perovskite SrTiO3 with 3 Sr replaced by Ba in a supercell of 4 formula units (lowest arrangement found, (001) film at -2% biaxial strain, space group P4mm) was studied in r²SCAN+rVV10 (remark: not checked against measurements; for one orientation of the dopants), where its effective coordination number of Sr equals 11.6, its largest displacement of Sr from its ideal site equals 0.16 Å, its mean bond length of Ti equals 1.938 Å, its shortest bond of Ti equals 1.824 Å, its effective coordination number of Ti equals 5.3 and its largest displacement of Ti from its ideal site equals 0.21 Å.
Within DD-PBE0 + transition-state theory with r²SCAN prefactors, hydrogen interstitial (H_i) in amorphous In-Ga oxide with In:Ga = 1:5 (mean over sites) (remark: a learned potential made the glass; not checked against measurements; a larger cell would probably lower r2SCAN's barrier at some sites) is found to have a log10 of the lowest-barrier hop's rate per second (charge -1, from H on metal to a hydroxyl, at 100 °C) of -2.9, a log10 of the lowest-barrier hop's rate per second (charge -1, from H on metal to a hydroxyl, at 250 °C) of 1.8 and a log10 of the lowest-barrier hop's rate per second (charge -1, from H on metal to a hydroxyl, at 400 °C) of 4.4.
Within r²SCAN, CdI2-type titanium(IV) telluride (r2SCAN structure) (remark: without dispersion, so weakly bound layers or chains may lie too far apart; the lattice has imaginary phonons at 295 K in one or more functionals) is found to have a mean Fermi velocity of 4.45 ×10⁵ m/s.
Within r²SCAN, 75 cat.% Zr-doped HfO2 in the antipolar o-phase (Pbca) with the dopant atoms progressively filling adjoining cation layers perpendicular to the b direction of the ferroelectric cell (stress-free, Zr24Hf8O64 cell) is found to have a shortest edge of the pseudocubic cell of 5.036 Å, a middle edge of the pseudocubic cell of 5.089 Å and a longest edge of the pseudocubic cell of 5.259 Å.
Within PBE0-D3(BJ), the gas-phase reaction Ga(hmds)3 → Ga(hmds)2 + hmds (hmds: bis(trimethylsilyl)amido) is found to have a Ga-N distance to the leaving ligand in the reactant of 1.854 Å, a total Wiberg-Mayer bond order to the leaving ligand of 0.86, a relaxed force constant of the bond that breaks of 289 N/m, a Bader charge on the leaving ligand in the reactant of -0.57 e and an electronic dissociation energy to unrelaxed fragments of 428 kJ/mol.
Within RPBE//rev-vdW-DF2, the reaction cyclo[CH(O)CH2CH2CHCHCH]* → chd* + O* on Ru(0001) (chd: 1,3-cyclohexadiene) (remark: not checked against measurements) is found to have a reaction energy (each species adsorbed separately) of -0.69 eV.
A complex of substitutional N on the O site and substitutional N on the O site in monoclinic hafnium(IV) oxide (charge +3, at a 3-fold site of O, C1 symmetry, atom: the other of the defect's two N, with 1 N and 3 Hf as neighbours) was studied in r²SCAN, where its single-atom (Einstein) wavenumber (stiffest axis, with all other atoms held) equals 1337 cm-1, its single-atom (Einstein) wavenumber (middle axis, with all other atoms held) equals 378 cm-1 and its single-atom (Einstein) wavenumber (softest axis, with all other atoms held) equals 343 cm-1.
Within LAK on r²SCAN geometries, an In atom (bonded to 5 O and 1 H; to 5 O without the defect; 1.98 Å from the defect) at an O vacancy holding one H (charge -1; as H on metal; the missing O was bonded to 2 In and 1 Zn; nearest metals In at 1.7 Å, In at 2.1 Å, Zn at 2.1 Å, In at 3.4 Å and In at 3.5 Å) in amorphous mixed oxide of indium, gallium and zinc in the atomic proportions 4:2:3 (remark: such values missed their lab check, which had only other elements; a learned potential made the glass; metals trap two of the electrons, and in HSE06 such forms are almost never as stable as charge +1) is found to have a quadrupole coupling C_Q of ¹¹⁵In of -139 MHz.